RhSi in Pnma, helium interstitial (He_i), in a 1 bar helium atmosphere, barring compound formation / PBEsol on rescaled r2SCAN geometries (remark: not checked against measurements) / log₁₀ solubility of He (He/host atomic ratio) at 100 °C: -56.2 / log₁₀ solubility of He (He/host atomic ratio) at 400 °C: -34.2 / log₁₀ solubility of He (He/host atomic ratio) at 800 °C: -24.0
Ta in Im-3m, He bound to a monovacancy, p(He) = 1 bar, vacancies in thermal equilibrium, compound formation neglected / RPBE on rescaled r2SCAN geometries (remark: not checked against measurements) / log₁₀ solubility of He (He/host atomic ratio) at 100 °C: -70.0 / log₁₀ solubility of He (He/host atomic ratio) at 400 °C: -41.2 / log₁₀ solubility of He (He/host atomic ratio) at 800 °C: -27.8